r²SCAN+rVV10 run on monoclinic ordered W0.25Mo0.75S0.75Te1.25 (#6), neutral missing molybdenum atom (site 3 of 3), 24-atom simulation cell, with respect to the elemental phases finished: energy of formation = 4.09 eV
DFT-r2SCAN run on rhombohedral C1 Hf2 Sn1 (#166), neutral hafnium interstitial, 28-atom simulation cell, with respect to the elemental phases finished: energy of formation = 4.58 eV
rev-vdW-DF2 run on rhombohedral Ga1 Ir3 La2 (#166), neutral missing lanthanum atom, 24-atom simulation cell, with respect to the elemental phases (remark: doubtful: it includes the strain energy of another functional's geometry) finished: energy of formation = 2.31 eV
DFT-r2SCAN run on hexagonal Bi2 O6 Sr1 (#193), neutral missing oxygen atom, 36-atom simulation cell, with respect to the elemental phases finished: energy of formation = 1.72 eV
r²SCAN+SOC run on hexagonal Hf1 Ir6 Si4 (#187), neutral hafnium on the iridium site (12-fold site), 33-atom simulation cell, with respect to the elemental phases (remark: doubtful: it includes the strain energy of another functional's geometry) finished: energy of formation = 1.69 eV
optB88-vdW run on tetragonal Ba1 La2 Mg3 (#123), neutral missing lanthanum atom, 24-atom simulation cell, with respect to the elemental phases (remark: doubtful: it includes the strain energy of another functional's geometry) finished: energy of formation = 1.64 eV
DFT-PBEsol run on rhombohedral C4 N1 O3 Ti8 (#166), neutral nitrogen on the carbon site (site 2 of 2), 32-atom simulation cell, with respect to the elemental phases finished: energy of formation = -1.80 eV
optPBE-vdW run on Mg3Ni2In2 (R-3m), neutral In vacancy, 28-atom cell, from the pure elements (remark: doubtful: this method may have relaxed the cell to another structure than the given one) finished: energy of formation = 1.42 eV
MACE-MPA-0 (machine-learned potential) run on tetragonal Fe1 Si1 Y1 (#129), neutral missing yttrium atom, 24-atom simulation cell, with respect to the elemental phases finished: energy of formation = 2.90 eV
DFT (LDA) run on PdAl4Si (I41/amd), neutral Si vacancy, 48-atom cell, from the pure elements (remark: doubtful: it includes the strain energy of another functional's geometry) finished: energy of formation = 1.17 eV
DFT-HSE06 run on Zr4InC2Se (P-6m2), neutral Zr vacancy (site 2 of 2), 32-atom cell, from the pure elements (remark: doubtful: it includes the strain energy of another functional's geometry) finished: energy of formation = 5.78 eV
OFR2 run on orthorhombic Mg2 O1 S1 (#59), neutral hydrogen interstitial, 32-atom simulation cell, with respect to the elemental phases (remark: doubtful: it includes the strain energy of another functional's geometry) finished: energy of formation = 3.61 eV
DFT-PBEsol run on cubic Ba2 In1 O6 Pt1 (#225), neutral missing barium atom, 30-atom simulation cell, with respect to the elemental phases finished: energy of formation = 8.18 eV
DFT-PBEsol run on tetragonal Ag1 As4 Ge1 Sn2 (#121), neutral germanium on the tin site, 32-atom simulation cell, with respect to the elemental phases finished: energy of formation = 0.15 eV
DFT-PBEsol run on SrAg5 (F-43m), neutral Ag vacancy (16-fold site), 24-atom cell, Ag-rich finished: energy of formation = 0.65 eV
vdW-DF-C09 run on Ga5Al2As2Sb5 (P1), neutral Ga vacancy (site 2 of 5), 28-atom cell, from the pure elements (remark: doubtful: it includes the strain energy of another functional's geometry) finished: energy of formation = 2.29 eV
DFT-PBEsol run on YScFe2CGe2 (Cm), neutral Y interstitial, 28-atom cell, from the pure elements finished: energy of formation = 4.00 eV
r²SCAN+SOC run on monoclinic Ba1 Mg11 Zn1 (#12), neutral missing barium atom, 52-atom simulation cell, with respect to the elemental phases (remark: doubtful: it includes the strain energy of another functional's geometry) finished: energy of formation = 2.80 eV
DFT-r2SCAN run on Sr2Au4AgSn3 (P-4m2), neutral Au-on-Sn antisite (4-fold site), 30-atom cell, from the pure elements finished: energy of formation = 0.66 eV
DFT-r2SCAN run on monoclinic Ir4 Si4 Ta3 Zr1 (#6), neutral missing iridium atom (site 3 of 4), 24-atom simulation cell, with respect to the elemental phases finished: energy of formation = 2.98 eV
optB88-vdW run on SnGe13 (P1), neutral Sn interstitial, 28-atom cell, Sn-rich (remark: doubtful: it includes the strain energy of another functional's geometry) finished: energy of formation = 4.45 eV
DFT-HSE06 run on monoclinic Ag1 Cu4 Zn8 (#12), neutral hydrogen interstitial, 26-atom simulation cell, with respect to the elemental phases (remark: doubtful: it includes the strain energy of another functional's geometry) finished: energy of formation = 0.94 eV
optB88-vdW run on tetragonal Mg2 Pd1 (#141), neutral missing palladium atom, Mg-rich limit, 48-atom supercell (remark: doubtful: it includes the strain energy of another functional's geometry) finished: energy of formation = 0.32 eV
rev-vdW-DF2 run on tetragonal Cu1 Ni4 P3 Y2 (#115), neutral yttrium on the copper site, 40-atom simulation cell, with respect to the elemental phases (remark: doubtful: it includes the strain energy of another functional's geometry) finished: energy of formation = 1.16 eV